Calculated properties

At the SG4 level, GaAl<sub>2</sub>InSb<sub>3</sub>As (Pm) (under biaxial strain of -1% in the (001) plane) shows an energy difference ΔE with respect to the unstrained lattice of 1.885 meV per atom and a mean biaxial stress (tension positive) of -1.018 GPa. According to r2SCANh, scheelite-type WBaO<sub>4</sub> (applied [001]–[110] shear of +2.25%) has a calculated minimum direct energy gap of 6.134 eV. At the HSE06 level, GaZn<sub>2</sub>AuBa (I4mm) shows a volume of 22.8 Å^3/atom. According to r²SCAN, SiO<sub>2</sub> (P6<sub>3</sub>22) has a median of the optical transition energies of 14.37 eV. According to HSE06, VMn2GaO6 (R3) (+1.6% biaxial strain in the (0001) plane) has a maximum atom-resolved spin moment of 4.270 μB. At the GGA-PBEsol level, Al<sub>5</sub>NiPtRu<sub>3</sub> (P4mm) (applied [001]–[100] shear of +3%) shows a near-Fermi-level density of states (DOS, window half-width ≈ 0.2 eV) of 0.433 states/eV per atom, an energy difference ΔE with respect to the unstrained lattice of 4.129 meV per atom and a shear stress σ<sub>s</sub> of 3.380 GPa. At the PET-OMAD-S+D3(BJ) (machine-learned potential) level, InLaSe<sub>3</sub> (R3m) shows a G<sub>Hill</sub> of 10.13 GPa, a Hill Young's modulus E<sub>H</sub> of 28.23 GPa, a single-crystal elastic constant C11 of 60.19 GPa, a single-crystal elastic constant C12 of 32.36 GPa, a single-crystal elastic constant C13 of 34.88 GPa and a single-crystal elastic constant C33 of 72.55 GPa. According to rVV10, SnClF<sub>3</sub> (Cmcm) (pressurized to 4 GPa) (remark: without LO-TO splitting) has a maximum zone-center phonon frequency (no LO-TO splitting) of 638 cm⁻¹.